Sn$_{2}$SSe (space group P4/mmm), +0.8% uniaxial strain along [100] by WC (remark: without LO-TO splitting) => highest phonon wavenumber at q = 0 (without LO–TO splitting) 100 1/cm
La$_{2}$ScLuO$_{6}$ (space group Pm) by SevenNet-0 (machine-learned potential) (remark: without LO-TO splitting) => highest phonon wavenumber at q = 0 (without LO–TO splitting) 565 1/cm
Ba$_{2}$ZnN$_{2}$ (space group I4/mmm), -1% biaxial strain in the (100) plane by DFT-PBEsol (remark: without LO-TO splitting) => highest phonon wavenumber at q = 0 (without LO–TO splitting) 656 1/cm
CsCl-type thallium(I) bromide by DFT (LDA) (remark: without LO-TO splitting) => highest phonon wavenumber at q = 0 (without LO–TO splitting) 47 1/cm; vs expt.: zone-centre TO phonon 43 cm⁻¹ (infrared reflectivity oscillator fit)